Calculated properties

crystal; symmetry; case; theory; remark; result
MoSTe; R3m, rhombohedral; nanosheet, layer number N = 1; HSE06@PBE; -; calculated minimum vertical band gap 2.099 eV
ordered Hg0.5Zn0.5S; P3m1, trigonal; -; PBEsol; -; bulk modulus 66 GPa
Sc2GaAlN4; I-4; -; r²SCAN; -; "calculated maximum bandgap in the neighbourhood of the Fermi energy 3.215 eV; calculated occupied-unoccupied gap 3.215 eV"
LaTaO4; C2/m, monoclinic; -; PBEsol; -; ΔH_f -3.22 eV atom⁻¹
rhombohedral GeSb2Te4; -; neutral antisite Sb on the Te sublattice (Sb_Te) (next to 3 Ge and 3 Te), 28-atom supercell, elemental reference states; SevenNet-l3i5 (machine-learned potential); -; E_form 0.38 eV
ordered In0.5Al0.5N; P3m1, trigonal; -; PBEsol; -; "cell length a 3.318 Å; cell length c 16.27 Å"
bcc Fe(001) slab; -; 7.1 Å slab; PBE; -; total magnetic moment per atom 2.67 Bohr magnetons per atom
Sn2Si3CGe4; Cm; (010) surface, 7.8 Å film; r2SCAN+D3(BJ); -; E_vac − E_F 4.71 eV
Cu4TiS4(001) slab; I-42m, tetragonal; 16.0 Å slab; PBE; -; surface formation energy 0.26 J m-2
W4Re3; I4mm, tetragonal; -; LDA; -; ΔH_f 0.12 eV atom⁻¹
Pt3SSe5; -; Sb-on-S substitution (Sb_S) in a sheet, 1 of 4 replaced; HSEsol; doubtful: the k-mesh, or the interpolation on it, may be too coarse; IP 5.95 eV
NaCoF4; Cmmm; -; PBEsol+U; without LO-TO splitting; top zone-centre optical mode 584 cm⁻¹
orthorhombic ZnGeN2(100) slab; Pna21, orthorhombic; 8.2 Å slab; LDA; -; IP 5.66 eV
Tl4Al4P4Sb3As; P3m1, trigonal; -; PBEsol; -; mean density of states in a window of roughly ±0.4 eV centred on E_F 0.196 states/eV per atom
CoNiSi4(11-20) slab; R-3m, rhombohedral; 7.6 Å slab; PBE; -; E_vac − E_F 4.94 eV
CaMgF4; Cmmm, orthorhombic; -; PET-MAD-S 1.6 (machine-learned potential); -; cell volume per atom 13.3 A^3/atom
Co3Au; Pm-3m, cubic; -; PBE; -; total magnetic moment per atom 1.31 Bohr magnetons per atom
PdTaNbS6; Cm; sheet, 2 layers; r2SCAN+rVV10; -; E_vac − E_F 5.71 eV
Hf2TiSiO8; I-4m2, tetragonal; -; PBEsol; -; average ε_∞ 4.508
ordered Sn0.5Si0.5O2(010) slab; P21/c, monoclinic; 4.6 Å slab; HSE06; -; E_vac − E_CBM 5.45 eV
Al4P2AsSb; Pm, monoclinic; -; PET-OMat-S+D3(BJ) (machine-learned potential); -; ΔH_f -0.35 eV atom⁻¹
ordered NiP0.5As0.5(11-20) slab; P-6m2, hexagonal; 7.0 Å slab; MS2; doubtful: it includes the strain energy of another functional's geometry; surface formation energy 0.95 J m-2
Li2CrF6; P42/mnm, tetragonal; Fe-on-Cr substitution (Fe_Cr), 1 of 4 replaced; PBEsol; -; "net spin magnetization integrated over the cell 10 Bohr magnetons; largest single-site spin moment (m_max) 3.307 Bohr magnetons"
BeTa2; I4/mcm, tetragonal; neutral antisite Be on the Ta sublattice (Be_Ta), supercell of 24 atoms; PBEsol; -; "average outward relaxation of the first-neighbor shell around the defect 0.002 Å; maximum host-atom displacement 0.127 Å"
ordered In0.75Al0.25N; P3m1, trigonal; -; PBEsol; -; cell volume per atom 14.1 A^3/atom
W2Co2BAs; Pmn21; (100) surface, 5.1 Å film; PBEsol; -; E_vac − E_F 4.76 eV
hexagonal TaB2; -; Pb-on-Ta substitution (Pb_Ta), 1 of 8 replaced; LDA; doubtful: it includes the strain energy of another functional's geometry; ΔE_sub 8.79 eV
Sr3ZrTi2O9; Cmmm; -; mBJ; -; average electron effective mass 0.85 m_0
Pt; Fm-3m; -; PBE+rVV10L; -; "mean density of states in a window of roughly ±0.2 eV centred on E_F 1.845 states/eV per atom; average Fermi velocity 4.184 10⁵ m/s"
Mg4TeSe3; R3m; (11-20) surface, 4.3 Å film; PBE; -; E_vac − E_CBM 3.25 eV
AlInGa6P2As6; Cm, monoclinic; -; LDA; -; "mean In–neighbor distance (4 nearest neighbors) 2.531 Å; mean Al–neighbor distance (4 nearest neighbors) 2.421 Å"
InGa2Sb2As(11-20) slab; P3m1, trigonal; 8.6 Å slab; PBEsol; -; E_vac − E_CBM 4.01 eV